Simulation summary

We ran optB88-vdW on Ta2NbTe4 (No. 6) and found that its density of states within about 0.4 eV of the Fermi energy is 0.449 states/eV per atom.
When neutral Te_Pb (site 5 of 6) in Pb6Cd2SeTe7 (No. 6) (32-atom supercell) is calculated with HSE06, the calculated maximum gap around the Fermi energy is 0.914 eV and the calculated HOMO-LUMO energy gap ΔEHL is 0.914 eV.
When Sn3WSe8 (P-3m1) is calculated with LDA+SOC (remark: doubtful: it includes the strain energy of another functional's geometry), the formation energy per atom is -0.3 eV/atom.
When neutral V_Mg in Mg2Au4AgAl (No. 166) (pure-element reservoirs, 32-atom supercell) is calculated with PET-OMAD-S (machine-learned potential), the energy of formation is 1.6 eV.
We ran HSE06 on the Ru5Rh (10-10) surface (No. 155) (film 6.7 angstroms in thickness) (remark: doubtful: it includes the strain energy of another functional's geometry) and found that its γ_surf is 3.6 J m-2.
When Li2Ga2SeS3 (No. 5) is calculated with PBEsol, the calculated energy gap is 2.7 eV.
When the (10-10) surface of MgTiN2 (R-3m) (3.5 Å film) is calculated with HSE06, the ionization energy is 4.5 eV.
We ran r2SCAN on a neutral V vacancy (site 3 of 3) in TiNb2V3N6 (P1) (36-atom cell, from the pure elements) (remark: doubtful: it includes the strain energy of another functional's geometry) and found that its energy of formation is 0.0 eV.